Calculated properties

formula	space group	method	E_form [eV atom⁻¹]
TaNi5Be2	Cmmm	DFT (r2SCAN)	-0.1
MnTi3N4	Pm-3m	DFT (r2SCAN)	-1.6